Calculated properties

formula; space group; case; method; remark; result
Al(CH3CH(CH2)CH3)3 adsorbed on Al-terminated RuAl(100) precovered with 1.9 acac per nm²; -; 1.61 nm² cell, acac: acetylacetonate; RPBE//rev-vdW-DF2; the same calculation in rev-vdW-DF2 missed its lab check on clean surfaces; ΔE_ads (negative for stable adsorption) 1.89 eV
8-formula-unit KTaO3 perovskite supercell with 1 Nb substituted for Ta; -; monodomain R3m crystal, stress-free lattice, a ≤ b ≤ c in the pseudocubic frame, fixed-strain values at 0 K; PBEsol; "the same calculation in r2SCAN+rVV10 missed its lab check; functionals disagree on whether it's polar; the soft mode is very sensitive to the pseudopotentials; the cell is polar, so this may be a frozen ferroelectric's response"; "avg. static dielectric constant κ 278; zero-frequency relative permittivity along a 278; static relative permittivity along the b axis 278; static dielectric constant along c 278"
uncharged aqueous species [Y(C4H3O6)(H2O)6]; -; "capped square antiprismatic, singlet, ligand bound by 1 alcohol O and 2 carboxyl O, protonated at alcohol O; ligand, in any protonation state: L-tartrate"; B3LYP-D4/C-PCM with no outer waters; -; "bond length between yttrium and the ligand's alcohol O 2.237 Å; shortest yttrium–carboxyl oxygen bond length 2.353 Å; length of the longest yttrium–carboxyl oxygen bond 2.400 Å; d_min(Y–OH2) 2.464 Å; maximum Y–O distance to coordinated water 2.587 Å"
decomposition of SiH3Cl* to SiH3* + Cl* over silicon-terminated Mo3Si(110) with preadsorbed bromine (7.4 atoms/nm²); -; A = 1.35 nm²; r2SCAN+rVV10//rev-vdW-DF2; "not checked against measurements; the layer rearranges into a higher form than its reference, and a lower one may exist; an adsorbed state may be short-lived"; energy change of the surface reaction, each species adsorbed on its own 1.09 eV
otherwise clean InP(110); -; reaction H* + H* → H2(g) (recombinative desorption) at two top atoms that face each other across a trough (In-H and P-H), 1.47 nm² cell; rev-vdW-DF2//r2SCAN+rVV10; not checked against measurements; "reaction energy including product desorption -0.14 eV; reaction energy with products still adsorbed -0.21 eV; energy needed to release the adsorbed product into the gas phase 0.07 eV"
amorphous InGaZnO4 (cooled at 270 K/ps); -; O atom (neighbours Ga at 1.86 Å (which has 4 O), Ga at 1.88 Å (5 O), In at 2.22 Å (6 O)), defect-free, quenched sample 7, 1 eV broadening, energy scale calibrated to ZnO's measured peak; LAK with a full core hole on r2SCAN geometries; "such values missed their lab check; a learned potential made the glass"; "O K-edge onset energy (σ = 0.25 Mb) 532.48 eV; normalized first moment of the O K-edge XAS spectrum over 528–548 eV 538.50 eV; 1st peak energy in O K-XANES (of 3 peaks) 534.5 eV; O K-edge absorption peak energy (2nd of 3 peaks) 539.4 eV; O K-edge XAS peak energy E_peak (3rd of 3) 546.1 eV"
Si/Ti-terminated TiSi(210) with one Ti atom 3.1 Å below the surface replaced by Sn; -; axes labelled so that b < c < a; rev-vdW-DF2; this method missed its lab check on pure metals; "E_f(Sn_Ti) with μ_Sn from solid α-Sn and μ_Ti from solid Ti 3.84 eV; E_seg (vs. equivalent site 5.1 Å deep, negative when this site is preferred) -0.72 eV"
clean (111) surface of copper; -; "surface Cu atom (bonded to 9 Cu, and to N of the adsorbate; 0.1 Å above the adsorbate-free surface's top heavy atom; one of 2 alike) beside the adsorbed product of the step N2H4 → NHNH2* + H* (N2H4 dissociates at a bond to H), surface coverage 1.14 nm⁻²"; PBEsol ΔSCF on r2SCAN+rVV10 geometries; the product may have lower forms; "Cu 2p3/2 core-level binding energy relative to E_F (calibrated against one experimental peak) 932.57 eV; ΔBE(Cu 2p3/2) vs. the substrate peak -0.24 eV"
CdS; P63mc; wurtzite structure, in tension along [2-1-10], other stresses relaxed; r²SCAN; -; "Cd-S bond length (most elongated bond of this type) under a tensile strain of 12.5% 2.613 Å; Cd-S bond length (most elongated bond of this type) under a tensile strain of 15% 2.633 Å; Cd-S bond length (most elongated bond of this type) under a tensile strain of 15.6% 2.636 Å; Cd-S bond length (most elongated bond of this type) under a tensile strain of 16.2% 2.641 Å; Cd-S bond length (most elongated bond of this type) under a tensile strain of 17.5% 2.650 Å; Cd-S bond length (most elongated bond of this type) under a tensile strain of 19.1% 2.661 Å"
fluorine-passivated α-Al2O3(0001) with 10.2 fluorine atoms per nm²; -; reaction Al(dmae)* + 2 F* → Al vacancy + AlF2(dmae)(g) (dmae = 2-dimethylaminoethoxide) at a top Al atom (originally bonded to 3 F and 3 O), 1.37 nm² cell of a rebuilt version of the surface; r2SCAN+rVV10; "not checked against measurements; the surface has many rebuilt forms, and lower ones may exist"; energy required for desorption of the etch product 6.14 eV
ruthenium; No. 194; C_i-O_i defect pair, supercell size: 96 sites; RPBE on rescaled r2SCAN geometries; "not checked against measurements; may not be converged with the cell's size; only an order of magnitude, with no vibrational entropy"; "common logarithm of the equilibrium pair formation constant at 100 °C (pairs over the product of unbound solutes, each normalised per host atom, at infinite dilution) 1.1; common logarithm of the equilibrium pair formation constant at 400 °C (pairs over the product of unbound solutes, each normalised per host atom, at infinite dilution) 1.0"
diffusion of F toward the bulk at the Si/Ti-terminated Ti5Si3(0001) surface; -; weakest-bound atom of a 10.4 atoms/nm² F adlayer (5 per supercell), from its preferred adsorption site to its preferred subsurface site in the top 2.15 Å, others still adsorbed; rev-vdW-DF2; "not checked against measurements; metastable, as a structure with one of the layer's atoms under the surface lies lower"; "ZPE-uncorrected overall barrier 1.11 eV; ZPE-corrected barrier minus uncorrected barrier -0.02 eV; pre-exponential factor at 300 °C 4.3e+12 s⁻¹"
ZrSiO4; I41/amd; vacancy of O next to a vacancy of O, charge +1, spin 1/2, about C2v symmetry, nucleus: O with 1 Si at 1.65 Å and 2 Zr at 2.15 to 2.29 Å, 1.65 Å from the atom with the most spin, mean of 2 alike; DD-PBE0 on HSE06 geometries; -; "¹⁷O Fermi contact term -2.03 MHz; electron–nuclear dipolar coupling constant T for ¹⁷O (A∥ = A_iso + 2T) -4.64 MHz; ¹⁷O quadrupolar coupling constant C_Q -2.59 MHz; integrated spin magnetization in the atom's Voronoi volume 0.028 electrons"
gas-phase dissociation Pt(CO)2(NCMe)⁺ (rearranged) → Pt(CO)(NCMe) + CO⁺; -; NCMe: acetonitrile; ωB97M-V//ωB97X-D3(BJ); "not checked against measurements; unsure, as CCSD(T) disagrees"; D(0 K) 7.73 eV
amorphous In-Ga oxide (In:Ga = 2:1); -; "O atom (bonded to 3 In and 1 Ga; 2.55 Å from the defect) at an O vacancy holding one H (charge -1; as H on metal; the missing O was bonded to 2 In and 1 Ga; nearest metals Ga at 1.9 Å, In at 2.2 Å, In at 2.3 Å, In at 3.0 Å and In at 3.6 Å)"; LAK on r2SCAN geometries; "such values missed their lab check; a learned potential made the glass; it may ionize in a larger cell; metals trap two of the electrons, and in HSE06 such forms are almost never as stable as charge +1; includes a lasting rearrangement of the glass"; oxygen-17 quadrupolar coupling C_Q 1.49 MHz
Al(CH3)2Cl* on Al3Ti(110) (Al-terminated) with 10.0 Cl per nm² pre-adsorbed; -; A = 1.4 nm²; rev-vdW-DF2; "this method missed its lab check on clean surfaces; the surface itself rearranges; the layer rearranges into a lower form than its reference; an adsorbed state may be short-lived; an adsorbate has partly split; may include a further rebuilding of the surface"; adsorption energy difference from the bare surface (positive if weaker) 3.43 eV
amorphous In-Ga-Zn oxide (In:Ga:Zn = 3:2:1); -; "In atom (bonded to 5 O; to 6 O without the defect; 2.58 Å from the defect) at an O vacancy (charge +2; the missing O was bonded to 2 In, 1 Ga and 1 Zn; nearest metals In at 2.5 Å, Zn at 2.5 Å, In at 2.6 Å, Ga at 3.1 Å and Ga at 3.1 Å)"; r²SCAN; "such values missed their lab check, which had only other elements; a learned potential made the glass"; "C_Q (e²qQ/h) of ¹¹⁵In 200 MHz; η_Q 0.47"
rock-salt lead selenide; No. 225; substitutional H on the Se site; r2SCAN+rVV10 with HSE06 band edges; "a further charge may be stable; this method missed its lab check"; "highest stable charge state 1 e; lowest charge state that is stable 0.00 e"
beta-gallium(III) oxide; No. 12; vacancy–C complex (v_O–C_O), O sites with 3 Ga ligands, mean bond length 1.91 Å, and 4 Ga ligands, mean bond length 2.01 Å, net spin moment 0 μB when the charge is +2 and 1 μB when it is +1, metastable geometry at charge +2; HISS; one charge is never the lowest (negative U); "configuration coordinate displacement ΔQ for the +2/+1 transition 1.95 amu^½ Å; max. atomic displacement, +2/+1 0.11 Å"
Al3Hf; No. 139; freestanding 0.23 nm (112) film, TiAl3-type structure, 1 atomic layer, 300 K, conduction along [1-10]; PBEsol on rescaled r2SCAN geometries; "not checked against measurements; the relaxation wasn't fully converged; functionals differ widely on its moments"; "ballistic electrical conductance per unit transverse length 1.33 G₀/nm; ballistic conductance per unit cross-sectional area 0.439 ×10¹⁵ S/m²; ballistic conductance per area normalized to the bulk value 0.950; conductivity normalised by its bulk value at the same constant τ 0.418"
β-PbF2(111); -; reaction Pb(py)* + pyridine(g) → Pb(py)2* (py = pyridine) at a top Pb atom (originally bonded to 7 F), 1.35 nm² cell; ωB97M-V//r2SCAN+rVV10; "not checked against measurements; a state may be metastable; crowded by its periodic images"; reaction energy of the ligand uptake step -0.80 eV
HfSiO4; I41/amd; La on Hf's site next to interstitial H, charge +2, spin 1, about C1 symmetry, nucleus: O with 1 Si at 1.66 Å and 2 Hf at 2.20 to 2.31 Å, 7.76 Å from the atom with the most spin; HSE06; "the defect's images may have set the spin's place; the sign means little, as η is near 1"; "¹⁷O quadrupolar coupling constant C_Q -4.73 MHz; quadrupolar asymmetry parameter η_Q 0.96"
reaction Cu(P(CH3)3)(Cp)* → Cu(Cp)* + P(CH3)3* on Al/Cu-terminated θ-CuAl2(101); -; -; rev-vdW-DF2; "this method missed its lab check; a bond is so stretched that an adsorbate may be little more than its pieces"; E_TS − E_IS, with the adsorbed reactant as initial state 0.57 eV
amorphous HfO2 with 6.7 OH per nm²; -; N atom (bonded to 2 C and Al) of intact adsorbed Al(NMe2)3, coverage 0.84 per nm²; r2SCAN on r2SCAN+rVV10 geometries; "one small patch, and a learned potential made the glass; at best metastable, as a reacted form is lower"; "ground-state partial charge on N from Bader analysis -1.47 e; final-state partial charge on N from Bader analysis, including the charge of the core hole -1.30 e; adsorbate's uptake of Bader electrons in response to core ionisation (overstates the charge transfer) 0.12"